compound, space group, functional, remark, result
C18H16N2O4, "P-1, No. 2", HISS, -, theoretical direct band gap 3.869 eV; orientationally averaged effective hole mass (harmonic average) 2.997 m0
TaTiPb2O6, "P4/mmm, No. 123", vdW-DF-C09, doubtful: it includes the strain energy of another functional's geometry, E_form -2.49 eV per atom